Computed values

According to r2SCAN, Zr3RbC2O2 [R-3m] has an electrical resistivity at 300 K of 21.9 μΩ·cm.

According to G0W0@r2SCAN, tetragonal ZnF2 has a minimum direct gap from r²SCAN-based G₀W₀ of 7.96 eV and an energy of the minimum direct gap above Eg in r²SCAN-based G₀W₀ of 0.00 eV. In the lab, ZnF2 (P42/mnm) shows a band gap of 7.0 eV.

At the r2SCAN+rVV10 level, P2O3S2 [Ccc2] shows a calculated min. direct gap of 4.68 eV.

According to HSE06, ordered Cs0.2Na0.4Li0.4Cl [Amm2] has a calculated min. direct gap of 6.29 eV.

According to r2SCAN+rVV10, CaHgO2 [R-3m] has a density ρ of 6.68 g cm⁻³, an energy relative to competing phases of -90 meV/atom and an E_coh per atom of 4.12 eV atom⁻¹.

According to HSE06, Y2TeO6 [P321] has a magnetic moment per atom of 0.00 μ_B/atom.

At the r2SCAN level, ZnAgCa [Pnma] shows a density ρ of 5.42 g cm⁻³, an energy relative to competing phases of -1 meV/atom, an E_coh per atom of 2.44 eV atom⁻¹ and a DOS at EF of 0.55 per eV per atom.

According to rev-vdW-DF2, ZrBr2 [R3m] has an average volume per atom of 24.7 Å3/atom.